First-principles data

- Hf2 Pt1 Se6 (R-3): r2SCAN+D3(BJ) (remark: without LO-TO splitting) highest-frequency Γ mode without LO–TO splitting 225 cm-1
- Al4 B1 N1 Sb4 (R3m): PET-OMat-S (machine-learned potential) softest optical mode frequency at q = 0 (negative if unstable) -86.83 cm-1
- Cd1 Na1 O2 Rb1 (C2/m): rev-vdW-DF2 (remark: doubtful: it includes the strain energy of another functional's geometry) formation enthalpy -1.28 eV/atom
- titanium disulfide (TiS2) (Pca21): MACE-MPA-0 (machine-learned potential) (remark: without LO-TO splitting) highest-frequency Γ mode without LO–TO splitting 331 cm-1
- As2 Cs1 Cu3 K2 (R-3m): PBEsol bulk modulus B_0 27 GPa
- Ag3 Co1 La2 Si4 (C222): PBEsol (remark: not the ground state) mean atomic volume 18.2 Å³/atom
- NaIBr6 (R-3): PBEsol total (electronic + ionic) dielectric constant 10.7
- Al1 Cd1 Zr2 (P4/mmm): BEEF-vdW elastic modulus C13 63.30 GPa, elastic modulus C33 137.6 GPa, elastic modulus C44 69.82 GPa, Voigt-Reuss-Hill Poisson ratio ν_VRH 0.287, longitudinal sound speed in the polycrystalline material 4.839 km s⁻¹, speed of sound (shear waves, polycrystal) 2.646 km s⁻¹